DFT results

the reaction O2* → 2 O* on Ir(211) precovered with 1.6 acac per nm² (1.82 nm² cell, acac: acetylacetonate) was studied in rev-vdW-DF2 (remark: this method missed its lab check on clean surfaces' barriers; the layer has a lower arrangement that the search missed; the search may have missed a lower arrangement of the layer; no saddle was found on the path; the clean surface's cell may differ in width), where its peak energy shift ΔE_peak vs. the clean surface (proposed path, gas-referenced energies) equals 0.07 eV.